- ScAgGe (space group P-62m, No. 189): derived from VASP (r2SCAN) and from the RPA on the volume (on r2SCAN's orbitals) decrease in size with the random phase approximation 1.4 %
- Bi2InSe4I (space group C2/m): r2SCAN+rVV10 E_form -0.5 eV per atom
- Sc4SbS3 (space group P63/mmc): r2SCAN meta-GGA bulk modulus B 95 GPa
- M'-YTaO₄, (010) surface plane: r2SCAN meta-GGA IP 7.9 eV
- Ga2Si2O7 (space group P21/c): r2SCANh computed band gap 5.7 eV
- CaSbO₂I (space group Cmcm, No. 63): HSE06 hybrid DFT computed band gap 3.5 eV
- rock-salt HfN: r2SCAN meta-GGA net spin moment 0.0 Bohr magnetons per atom
- MgHgSe2 (space group I-42d): r2SCAN+rVV10 modulus of elasticity in shear 15 GPa, modulus of elasticity 40 GPa
- TaRu₃ (space group Pm-3m, No. 221): PBEsol+DMFT at 600 K with a fixed double counting, paramagnetic PM-state E_gap (DMFT) 0.0 eV, effective mass enhancement from dynamical mean-field theory 1.17, DMFT Sommerfeld coefficient C_el/T per formula unit 11.4 mJ/(mol K²), equal-time local moment from DMFT 1.544 μ_B, long-time local moment from DMFT 0.16 μ_B
- wurtzite-derived Zn₃WN₄, (010) surface plane: r2SCAN meta-GGA E_surf 1.0 J m-2
- Zr₂Fe₃Al (space group P6₃/mmc, No. 194): r2SCAN meta-GGA bulk modulus B 129 GPa
- Mn₃Ga₄ (space group C2/m, No. 12), (201) surface plane: r2SCAN meta-GGA E_vac − E_F 4.3 eV
- anti-La2O3-type Mg₃N₂: r2SCAN meta-GGA mean atomic volume 11 Å^3/atom
- Ca₃UAs₄ (space group I4/mmm, No. 139), (100) surface plane: r2SCAN+rVV10 IP 4.3 eV
- FeB-type YCu (space group Pnma, No. 62): r2SCAN meta-GGA volumetric mass density 5.89 g/cm^3, decomposition energy (negative if stable) -39 meV per atom, cohesion energy 4.26 eV per atom, density of states at the Fermi level 0.64 per eV per atom
- PdSe₂I₆ (space group P-1, No. 2), (101) surface plane: r2SCAN+rVV10 E_surf 0.2 J m-2
- TiNb2C3 (space group C2/m): the RPA on formation and cohesion (on r2SCAN's orbitals) (remark: from hcp Ti) random-phase-approximation (RPA) formation energy -0.78 eV per atom
- DyMn₆Sn₆ (space group P6/mmm, No. 191): r2SCAN meta-GGA E_form -0.2 eV per atom
- Ba₂Hg (space group I4/mmm, No. 139): the RPA on formation and cohesion (on r2SCAN's orbitals) (remark: from solid Hg) random-phase-approximation (RPA) formation energy -0.40 eV per atom
- ZrMo3N4 (space group Pm-3m): PBEsol+DMFT at 600 K, paramagnetic effective mass enhancement from dynamical mean-field theory 1.28, DMFT Sommerfeld coefficient C_el/T per formula unit 17.3 mJ/(mol K²), equal-time local moment from DMFT 1.724 μ_B, long-time local moment from DMFT 0.30 μ_B, PM-state E_gap (DMFT) 0.0 eV
- ZrAuIn (space group F-43m): derived from the RPA on a second structure type (on r2SCAN's orbitals) absolute RPA energy difference relative to the ZrBeSi-type structure 37 meV per atom
- Sc₃TiN₄ (space group Pm-3m, No. 221): r2SCAN meta-GGA mean atomic volume 11 Å^3/atom
- TlOH·H₂O (space group P2₁/c, No. 14): rev-vdW-DF2 volumetric mass density 5.64 g/cm^3, decomposition energy (negative if stable) -6 meV per atom
- Ca₈Bi₄H₂O (space group I4/mmm, No. 139): r2SCAN+rVV10 bulk modulus B 47 GPa